When La₂PtPdP₂ (space group P6̄m2) (-2% biaxial strain in the (0001) plane) is calculated with DFT-HSE06, the theoretical bandgap is 0.00 eV.
When Mo2Sn3Ge (space group Fmm2) (on the lattice of Mo2Sn3Pb) is calculated with HSEsol, the theoretical bandgap is 0.00 eV.